Simulation summary

H₄NO₃V (space group #57) / r2SCAN+rVV10 / ρ_calc 2.41 g cm⁻³; vs lab value: density = 2.326 g/cm³ (listed as specific gravity)
Ca₂CuF₆ (space group #136) / DFT-r2SCAN / ρ_calc 3.36 g cm⁻³
AlLuO₃ (space group #140) / DFT-r2SCAN / ρ_calc 8.47 g cm⁻³; vs lab value: AlLuO3 (perovskite, Pnma): density = 8.34 g/cm³ (single crystal)
Cu₂Se₂Sr (space group #164) / DFT-r2SCAN (remark: elastically unstable) / ρ_calc 5.88 g cm⁻³
NbO₅P (space group #33) / DFT-r2SCAN / ρ_calc 3.33 g cm⁻³
Ba₂F₂O₂ (space group #12) / DFT-r2SCAN (remark: elastically unstable) / ρ_calc 5.06 g cm⁻³
As₄S₄ (space group #15) / r2SCAN+rVV10 / ρ_calc 3.54 g cm⁻³; vs lab value: As4S4 (realgar, P21/c): density = 3.591 g/cm³ (298 K, X-ray)
AgAu₂Sr₂ (space group #127) / DFT-r2SCAN (remark: elastically unstable) / ρ_calc 8.28 g cm⁻³
MgTiZr (space group #129) / DFT-r2SCAN / ρ_calc 4.33 g cm⁻³
Au₇GaZn₂ (space group #15) / DFT-r2SCAN / ρ_calc 15.7 g cm⁻³
La₇N₂Zn₃ (space group #65) / DFT-r2SCAN / ρ_calc 6.38 g cm⁻³
AuCaPdSn₂ (space group #129) / DFT-r2SCAN / ρ_calc 8.36 g cm⁻³
GaMg₈Pd₂ (space group #8) / DFT-r2SCAN / ρ_calc 3.74 g cm⁻³
Sr3Ca4Zn (space group P4/mmm) / DFT-r2SCAN / ρ_calc 2.38 g cm⁻³
La₂PtZn₇ (space group #115) / DFT-r2SCAN / ρ_calc 8.00 g cm⁻³
Sr3ZrTi2O9 (space group C2/m) / DFT-r2SCAN / ρ_calc 5.22 g cm⁻³